DFT results

SevenNet-0 (machine-learned potential) gives Cr-site Mo (MoCr) in C15 NbCr$_2$ (space group Fd-3m, No. 227) (1 in 16) a substitution energy of 0.1 eV. GGA-PBE predicts that Ni-site Cu (CuNi) in TiNiSn (space group I-4m2, No. 119) (under +0.75% of biaxial strain in the (001) plane, 1 in 8) has a substitution energy of 1.1 eV. PET-OMat-S (machine-learned potential) gives Si-site P (PSi) (site 5 of 9) in Ge$_7$Si$_9$ (space group Pm, No. 6) (1 in 18) a substitution energy of 0.1 eV. MACE-MPA-0 (machine-learned potential) predicts that Sb-site Si (SiSb) in pyrargyrite (Ag$_3$SbS$_3$) (1 in 4) has a substitution energy of 0.1 eV. SevenNet-0 (machine-learned potential) predicts that Si-site Sb (SbSi) in YRu$_2$Si$_2$ (space group I4/mmm, No. 139) (1 in 10) has a substitution energy of 1.1 eV. MACE-MPA-0 (machine-learned potential) predicts that S-site P (PS) (site 6 of 9) in monoclinic TaS$_3$ (space group P2$_1$/m, No. 11) (1 in 36) (remark: doubtful: it includes the strain energy of another functional's geometry) has a substitution energy of 0.9 eV. GGA-PBE predicts that Pb substituting for Nb in TaNbCN (space group Pmm2) (1 in 8) has a substitution energy of 5.4 eV. r²SCAN gives Cl substituting for P in MoP (space group P3m1) (1 in 18) a substitution energy of 3.0 eV.